Computed values

Within r2SCAN meta-GGA, P_i in MoSi2 [I4/mmm, no. 139] (energetically preferred site, P with 4 Si and 4 Mo neighbors, referenced to P2 gas) (remark: not checked against measurements) is found to have an energy of solution ΔE_sol (ZPE not included) of 4.75 eV and an E_sol (with ZPE) of 4.80 eV.